First-principles data

Task: estimate the WC result for the (101̄0) surface plane of hexagonal Y₃Rh₂PdIn₃ (space group P6̄2m) (slab thickness = 19.4 Å) (remark: doubtful: it includes the strain energy of another functional's geometry).
Answer: surface energy 1.48 J/m2

Task: estimate the MGGAC result for a neutral vanadium vacancy (next to 6 N) in tetragonal Ti₃V₂CN₄ (space group I4mm) (supercell size: 50 atoms).
Answer: density of states within about 0.4 eV of the Fermi level 0.453 states/eV per atom

Task: estimate the DFT (PBEsol) result for ScPO4 (space group Cmcm).
Answer: energy of formation -2.96 eV/atom

Q: What does SCAN give for monoclinic Pb₃Sn₂Se₂Te₃ (space group C2/m) (remark: doubtful: it includes the strain energy of another functional's geometry)?
A: The energy of formation is -0.37 eV/atom.

Q: What does rVV10 give for a 2D sheet of trigonal PtSnMoS₆ (space group P312) (3 ML)?
A: The calculated smallest direct gap is 0.311 eV.

Task: estimate the r2SCAN+D3(BJ) result for the (100) surface plane of monoclinic Pd₈InAl₂ (space group C2/m) (slab thickness = 12.9 Å).
Answer: density of states within about 0.2 eV of the Fermi level 0.395 states/eV per atom

Q: What does MS1 give for tetragonal Cu₈Sb (space group I4/mmm) (remark: doubtful: it includes the strain energy of another functional's geometry)?
A: The energy of formation is 0.03 eV/atom.

Task: estimate the DFT (PBEsol) result for monoclinic Co₅Pd₄Ni₃ (space group Cm).
Answer: lattice constant a 13.27 Å, lattice constant b 2.598 Å and lattice constant c 9.494 Å